First-principles data

formula, space group, case, method, result
orthorhombic carbon diselenide, Pbcn, at 2 gigapascals, HSE06+D3, calculated band-gap energy 2.33 eV
orthorhombic Pt3GeS4, Pmm2, -, N12, "near-Fermi-level density of states (DOS, window half-width ≈ 0.2 eV) 0.522 states/eV per atom"